First-principles data

DFT (r2SCAN) run on diiron silicide(001) surface [No. 139], film thickness 13.2 Å (remark: doubtful: it includes the strain energy of another functional's geometry) finished: surface energy = 2.3 J/m^2
DFT-LDA run on S2Sb2SnTe2(10-11) surface [No. 166], film thickness 3.5 Å (remark: doubtful: it includes the strain energy of another functional's geometry) finished: surface energy = 0.5 J/m^2
PET-MAD-S 1.6 (machine-learned potential) run on WC-type tantalum carbide(11-20) surface, film thickness 4.5 Å finished: surface energy = 3.0 J/m^2; vs experiment: TaC (phase not stated): mean surface energy 1.29 J/m² (1373 K)
DFT (PBE) run on hcp palladium(10-10) surface [No. 194], film thickness 7.1 Å (remark: doubtful: it includes the strain energy of another functional's geometry) finished: surface energy = 1.4 J/m^2; vs experiment: Pd (fcc, Fm-3m): mean surface energy 2.1 J/m²
DFT (PBEsol) run on CaF2HfO2(11-20) surface [No. 160], film thickness 7.4 Å finished: surface energy = 0.8 J/m^2
MACE-MPA-0 (machine-learned potential) run on AgZn3(11-20) surface [No. 187], film thickness 4.3 Å finished: surface energy = 0.8 J/m^2
DFT (PBEsol) run on rock-salt ScN [Fm-3m], (001) surface, 11.3 Å film (remark: doubtful: it includes the strain energy of another functional's geometry) finished: surface energy = 1.4 J/m^2
RPBE+D3 run on CdS2Zn(11-20) surface [No. 160], film thickness 7.9 Å (remark: doubtful: it includes the strain energy of another functional's geometry) finished: surface energy = 0.5 J/m^2
DFT (PBE) run on rosiaite-type strontium metaantimonate(11-20) surface, film thickness 8.0 Å finished: surface energy = 1.1 J/m^2
MACE-MPA-0 (machine-learned potential) run on GeRuTi(001) surface [No. 129], film thickness 18.2 Å finished: surface energy = 1.2 J/m^2
MACE-MPA-0 (machine-learned potential) run on Ge4MnNb(100) surface [No. 12], film thickness 4.2 Å finished: surface energy = 0.8 J/m^2
DFT (r2SCAN) run on Cs2PdPt2Se4 [Fmmm], (110) surface, 11.4 Å film finished: surface energy = 0.8 J/m^2